1. HfF4(100), ligand transfer F* + AlCl(CH3)2 → CH3* + AlFCl(CH3), which hands CH3 to a top Hf atom (originally bonded to 6 F), surface unit cell of 1.52 nm²: r²SCAN+rVV10 (remark: not checked against measurements) E_ads before reaction (negative = bound) -1.85 eV, reaction energy from the separated reactants to the separated products 0.34 eV, ΔE from separated reactants to adsorbed products, prior to desorption -1.58 eV, desorption energy of the product molecule 1.92 eV
2. Cl-passivated 2×1 Si(100) surface with each dimer atom capped by a single Cl, recoil ejection of SiCl from the surface, SiCl group with 3 Si–Si bonds to the solid and its Si at 1.94 Å below the outermost atom, launched as a whole along the outward normal, 1.18 nm² surface cell, T = 0 K: r²SCAN+rVV10 on r²SCAN geometries (remark: the same calculation in r2SCAN missed its lab check on differences between elements' cohesive energies) neutral SiCl removal energy at frozen geometry 6.50 eV
3. amorphous SiO2 with 4.1 OH/nm², reaction O-H* + RuCp2 → O-Ru(C5H5)* + CpH (RuCp2 = bis(cyclopentadienyl)ruthenium) at a full inhibitor layer of trimethoxy(propyl)silane (bound by Si(nPr)(OMe)3 + H* → SiC5H13O2* + CH4O; 2.8 per nm²), less one molecule per cell,, 1.45 nm² surface unit cell: ωB97M-V//r²SCAN+rVV10 (remark: not checked against measurements; one patch of a glass that a learned potential made; the slab has a lower form) E_TS − E(separated reactants) 1.86 eV, barrier height measured from the adsorbed state 2.67 eV, ΔE_TS, inhibited minus uninhibited surface, each at its best site 1.05 eV, ΔE, separated reactants → adsorbed products 0.95 eV, reaction energy from the separated reactants to the separated products 1.85 eV
4. GaP (gallium monophosphide), O_i diffusion, path: the lowest for long-range travel, charge 0: r2SCAN meta-GGA (remark: not checked against measurements) migration barrier 2.31 eV, volume of migration, defined as +∂E_m/∂p -0.7 Å^3, biaxial strain sensitivity of the activation energy for migration, (001) plane, tension positive, signed minimum over orientations -15 meV/%, biaxial strain sensitivity of the activation energy for migration, (001) plane, tension positive, signed maximum over orientations 44 meV/%, minimum strain derivative of the migration barrier over orientations, uniaxial stress along [110] (tensile strain positive) -8 meV/%, highest change in migration barrier per unit tensile strain over all orientations, uniaxial stress along [110] 42 meV/%
5. aqueous cleavage of the Si-N bond of Si(SiH3)2(NH2)-NHSiH3 (a cluster model of silicon-rich nitride) by acid hydrolysis with H3O⁺, 1 M etchant, 3 more waters treated explicitly, associative channel: LC-ωPBE-D3(BJ)/SMD//B3LYP-D4 (remark: this method missed its lab check) complexation free energy at 25 °C (reactant complex minus separated reactants) -8.8 kJ mol⁻¹, relative Gibbs energy of TS1 (Si-O bond forming and H transfer, 25 °C, separated reactants taken as zero) 9.3 kJ mol⁻¹, relative free energy ΔG of the adduct IM1 at 25 °C (separated reactants taken as zero) 9.3 kJ mol⁻¹, G_rel of the 2nd TS (2 H transfers, T = 25 °C, zero at isolated reactants) 19.3 kJ mol⁻¹, relative free energy at 25 °C of the adduct formed as the second intermediate, with the sum of the isolated reactants set to zero -29.8 kJ mol⁻¹, Gibbs energy ΔG of the post-reactive complex relative to the reactants at infinite separation (25 °C) -19.9 kJ mol⁻¹
6. Cl atom elimination upon electron attachment to isolated CoCl2(OH2) yielding CoCl(OH2)⁻ as fragments held weakly together: r²SCAN-D4//ωB97X-D3(BJ) (remark: not checked against measurements; a ground state's spin is unsure) thermodynamic threshold energy at 0 K 3.01 eV
7. O_i in a-In-Ga-Zn-O (In:Ga:Zn = 3:1:2), at a site where it rests at charge 0 as a peroxide ion, with O bonded to In at 2.12 Å, In at 2.20 Å, and O bonded to Zn at 2.03 Å, In at 2.19 Å, In at 2.27 Å, Fermi level at the conduction band minimum, against ½O2: r2SCAN meta-GGA (remark: a learned potential made the glass; not checked against measurements, and a related check on crystals missed; a single hole may be bound too weakly; one site in one model) formation energy of the defect in the -1 charge state 0.10 eV
8. bare Mo(110) surface, reaction [C5H7O2]* + Mo(C6H6)2 → [C5H7O2]Mo(C6H6)* + C6H6 at a full inhibitor layer of acetylacetone (enol) (bound by Hacac → C5H7O2* + ½ H2; 3.3 per nm²), less one molecule per cell,, supercell area 1.54 nm², p_gas = 10 Pa: transition-state theory on optB88-vdW//r²SCAN+rVV10 (remark: not checked against measurements; a structure isn't fully relaxed; from a constrained structure, not a true saddle; other bonds change too; the constraint may raise the top; with estimated vibrations) log₁₀ of the net reaction rate per surface site (s⁻¹) at 150 °C, side reactions ignored -17.1, log₁₀ of the net reaction rate per surface site (s⁻¹) at 250 °C, side reactions ignored -14.0, log₁₀ of the net reaction rate per surface site (s⁻¹) at 350 °C, side reactions ignored -11.9
9. CH3C(CH3)N* → CH3C(CH2)N* + H* on the Si-terminated Mo3Si(110) surface: r²SCAN+rVV10//rev-vdW-DF2 (remark: not checked against measurements) ΔE_r (each adsorbed species calculated separately) 0.17 eV
10. CH2 adsorbed on hydroxylated α-Al2O3(0001), with 15.3 bridging OH per nm², coverage 0.73 per nm², intact: ωB97M-V//r²SCAN+rVV10 (remark: not checked against measurements; at best metastable, as a reacted form is lower in r2SCAN+rVV10) electronic adsorption energy ΔE_ads, exothermic negative -1.56 eV
11. GaN (gallium mononitride), nitrogen-on-gallium antisite defect, energetically preferred configuration in each charge state: HSE06 hybrid DFT (remark: not checked against measurements) ΔE_f (q = +2, E_F = E_VBM) at a hydrostatic volume change ΔV/V_0 = -1.5% -4 meV, ΔE_f (q = +2, E_F = E_VBM) at a hydrostatic volume change ΔV/V_0 = +1.5% -16 meV, strain-induced shift in formation energy under -2% in-plane biaxial strain on (001), q = +2, E_F = E_VBM 199 meV, strain-induced shift in formation energy under +2% in-plane biaxial strain on (001), q = +2, E_F = E_VBM -131 meV, ΔE_form (-1% strain, uniaxial stress ∥ [100], q = +2, E_F at VBM, most stable orientation) 10 meV, ΔE_form (+1% strain, uniaxial stress ∥ [100], q = +2, E_F at VBM, most stable orientation) -43 meV
12. pristine surface of amorphous InGaZnO4, surface O atom (bonded to Ga, Zn and In, and to In of the adsorbate; 1.9 Å below the adsorbate-free surface's top heavy atom) beside intact adsorbed In(NMe2)3, coverage 0.86 × 10¹⁴ cm⁻²: r²SCAN on r²SCAN+rVV10 geometries (remark: one small patch, and a learned potential made the glass) O Bader charge (ground state) -1.29 e, final-state partial charge on O from Bader analysis, including the charge of the core hole -0.82 e
13. monoclinic hafnium(IV) oxide (P2_1/c, monoclinic), lanthanum on the hafnium site, total magnetic moment 1 μB for q = 0 and 0 μB for q = -1: HISS (remark: such barriers missed their lab check, and real ones can be far lower) classical electron capture barrier at charge 0 from the configuration coordinate diagram 1.51 eV
14. B at the Ir/SiO2 coincidence phase boundary, (111) plane of Ir against the O-terminated (0001) plane of α-quartz SiO2, A = 0.83 nm² per solute, coincidence lattice of 13:4 surface meshes, azimuthal rotation 13.9°, SiO2 strained by -0.4% and -0.4%: RPBE (remark: the same calculation in r2SCAN missed its lab check; an idealized interface, with no sites tried inside the SiO2; the partner has distorted; a lower, rearranged form isn't counted; the fracture surfaces are metastable; the bare oxygen-rich face may have a lower form) Rice-Wang change in work of separation per solute atom, solute on the Ir fracture surface (negative if embrittling) 1.83 eV
15. dissociative (e,2e) reaction of gas-phase TiCl3(NH3) leading to neutral TiCl2(NH3) and the Cl⁺ ion: r²SCAN-D4//ωB97X-D3(BJ) (remark: not checked against measurements) thermodynamic threshold energy at 0 K 17.63 eV
16. otherwise H-covered 4H-SiC(000-1) with bilayer steps, reaction C3H8(g) → CH(CH3)2* + H* (dissociative adsorption; CH(CH3)2 goes to the Si atom and H to the C atom) at an atom of a step's edge and a top atom bonded to it (bare Si and bare C), 2.62 nm² cell: RPBE//r²SCAN+rVV10 (remark: r2SCAN+rVV10 missed its lab check on barriers) ΔE‡ (from the adsorbed state) 1.76 eV, saddle-point energy relative to the separated reactants 2.00 eV, E_a,rev 3.13 eV, overall reaction barrier, maximum energy rise from any state to a subsequent state 2.00 eV